{"formula": "Cd2GeO4", "sg": "Pbam, No. 55", "xc": "GGA-PBEsol", "remark": "without LO-TO splitting", "ω_max(Γ) [cm-1]": 635}
{"formula": "Nb3V5", "sg": "P4/mmm, No. 123", "xc": "PET-OMAD-S (machine-learned potential)", "remark": "without LO-TO splitting", "ω_max(Γ) [cm-1]": 259}
{"formula": "Hg2Zn3MgS6", "sg": "P1, No. 1", "xc": "MACE-MPA-0 (machine-learned potential)", "remark": "without LO-TO splitting", "ω_max(Γ) [cm-1]": 324}
{"formula": "RhPt4CrP", "sg": "P4/mmm, No. 123", "xc": "PET-OMat-S (machine-learned potential)", "remark": "without LO-TO splitting", "ω_max(Γ) [cm-1]": 329}
{"formula": "Cd2Co", "sg": "Fddd, No. 70", "xc": "PET-OMat-S (machine-learned potential)", "remark": "without LO-TO splitting", "ω_max(Γ) [cm-1]": 214}
{"formula": "Co4V3TiSi4", "sg": "Pm, No. 6", "xc": "PET-OMat-S (machine-learned potential)", "remark": "without LO-TO splitting", "ω_max(Γ) [cm-1]": 453}
{"formula": "KH2PO3S", "sg": "Cm", "case": "+2% biaxial strain in the (001) plane", "xc": "GGA-PBEsol", "remark": "without LO-TO splitting", "ω_max(Γ) [cm-1]": 2396}
{"formula": "MoBaSe3", "sg": "Pm-3m, No. 221", "xc": "PET-MAD-S 1.6 (machine-learned potential)", "remark": "without LO-TO splitting", "ω_max(Γ) [cm-1]": 226}
{"formula": "L12 TiPd3", "sg": "Pm-3m", "xc": "SevenNet-l3i5 (machine-learned potential)", "remark": "without LO-TO splitting", "ω_max(Γ) [cm-1]": 213}
{"formula": "In2LiAsS2", "sg": "I-4m2, No. 119", "xc": "PET-MAD-S 1.6+D3(BJ) (machine-learned potential)", "remark": "without LO-TO splitting", "ω_max(Γ) [cm-1]": 382}
{"formula": "Ta6Nb2HfC6", "sg": "Immm, No. 71", "xc": "PET-MAD-S 1.6 (machine-learned potential)", "remark": "without LO-TO splitting", "ω_max(Γ) [cm-1]": 666}
{"formula": "Ag5CuLa4", "sg": "Amm2, No. 38", "xc": "GGA-PBEsol", "remark": "without LO-TO splitting", "ω_max(Γ) [cm-1]": 172}
{"formula": "AgCr6Se8", "sg": "R-3, No. 148", "xc": "PET-OMat-S (machine-learned potential)", "remark": "without LO-TO splitting", "ω_max(Γ) [cm-1]": 353}
{"formula": "ZrCaK2Se4", "sg": "P2/m, No. 10", "xc": "PET-MAD-S 1.6 (machine-learned potential)", "remark": "without LO-TO splitting", "ω_max(Γ) [cm-1]": 239}
{"formula": "HgPbSe2", "sg": "P3m1, No. 156", "xc": "PET-MAD-S 1.6 (machine-learned potential)", "remark": "without LO-TO splitting", "ω_max(Γ) [cm-1]": 181}
{"formula": "C7H11NO4", "sg": "P21", "xc": "r2SCAN+D3(BJ)", "remark": "without LO-TO splitting", "ω_max(Γ) [cm-1]": 3653}
{"formula": "Sc4LiAg3", "sg": "P4/mmm", "xc": "GGA-PBEsol", "remark": "without LO-TO splitting", "ω_max(Γ) [cm-1]": 370}
{"formula": "C2H6Cl2SO", "sg": "P2_1, No. 4", "xc": "rVV10", "remark": "without LO-TO splitting", "ω_max(Γ) [cm-1]": 3091}
{"formula": "CuCa8", "sg": "Fm-3m, No. 225", "xc": "PET-OMat-S (machine-learned potential)", "remark": "without LO-TO splitting", "ω_max(Γ) [cm-1]": 190}
{"formula": "ZnIrCa2O6", "sg": "C2/m, No. 12", "xc": "PET-OMat-S (machine-learned potential)", "remark": "without LO-TO splitting", "ω_max(Γ) [cm-1]": 706}
{"formula": "K3VTe4", "sg": "I-43m", "xc": "GGA-PBEsol", "remark": "without LO-TO splitting", "ω_max(Γ) [cm-1]": 295}
{"formula": "SnCo2Ti", "sg": "P4/mmm, No. 123", "case": "+0.5% (001) biaxial strain", "xc": "GGA-PBEsol", "remark": "without LO-TO splitting", "ω_max(Γ) [cm-1]": 273}
{"formula": "AuTi5", "sg": "P4/mmm, No. 123", "xc": "PET-OMat-S (machine-learned potential)", "remark": "without LO-TO splitting", "ω_max(Γ) [cm-1]": 268}
{"formula": "Sn4Mn4YCe2", "sg": "Immm, No. 71", "xc": "PET-OMat-S (machine-learned potential)", "remark": "without LO-TO splitting", "ω_max(Γ) [cm-1]": 215}
{"formula": "Sr2Ca2SbBiO", "sg": "I4mm", "xc": "SevenNet-0+D3(BJ) (machine-learned potential)", "remark": "without LO-TO splitting", "ω_max(Γ) [cm-1]": 217}
{"formula": "SnZnSe3", "sg": "R-3, No. 148", "xc": "MACE-MPA-0 (machine-learned potential)", "remark": "without LO-TO splitting", "ω_max(Γ) [cm-1]": 213}
{"formula": "PdSi2", "sg": "I4/mmm", "xc": "GGA-PBEsol", "remark": "without LO-TO splitting", "ω_max(Γ) [cm-1]": 354}
{"formula": "Sc5P4Sb", "sg": "R-3m, No. 166", "xc": "SevenNet-l3i5 (machine-learned potential)", "remark": "without LO-TO splitting", "ω_max(Γ) [cm-1]": 301}
{"formula": "Al4Nb", "sg": "I4/m, No. 87", "xc": "optB88-vdW", "remark": "without LO-TO splitting", "ω_max(Γ) [cm-1]": 303}
{"formula": "Cu3Ta", "sg": "P-6m2, No. 187", "xc": "GGA-PBEsol", "remark": "without LO-TO splitting", "ω_max(Γ) [cm-1]": 246}
{"formula": "antiperovskite Ba3SnO", "sg": "Pm-3m", "case": "+3% uniaxial strain along [001], other dimensions held", "xc": "r²SCAN", "remark": "doubtful: differences from other cells or methods may come from unequal k-meshes, smearings or other settings; without LO-TO splitting", "ω_max(Γ) [cm-1]": 170}
{"formula": "MgSc4Ir2", "sg": "R-3m", "xc": "MACE-MPA-0 (machine-learned potential)", "remark": "without LO-TO splitting", "ω_max(Γ) [cm-1]": 287}